Simulation summary

PET-MAD, on structures that it relaxed and DFT didn't run on FeGa (P4/mmm, tetragonal), (101) face (remark: on (101), next to Fe) finished: H2 dissociation final-state energy EFS (adjacent fragments, ML potential energies and geometries) = -1.14 eV
PET-MAD, on structures that it relaxed and DFT didn't run on Rh2AlGe2 (P-3m1, trigonal), (0001) face (remark: on (0001), next to Rh) finished: H2 dissociation final-state energy EFS (adjacent fragments, ML potential energies and geometries) = -0.16 eV
PET-MAD, on structures that it relaxed and DFT didn't run on La3Ni4Si4 (Immm, orthorhombic), (114) face (remark: on (114), next to La, Ni and Si) finished: H2 dissociation final-state energy EFS (adjacent fragments, ML potential energies and geometries) = -1.13 eV